Calculated properties

formula & space group & case & measured & method & remark & theoretical min. direct gap [eV] \\
\hline
Pd$_{2}$Cl$_{5}$F$_{3}$ & Cm, #8 & -3.6% biaxial strain in the (001) plane & - & LDA & doubtful: the gap is so narrow that the bands may be crossed or inverted & 0.067 \\
cadmium telluride & R3m, #160 & - & CdTe (β, F-43m): band gap 1.44 eV (300 K) & HSE06 & - & 1.551 \\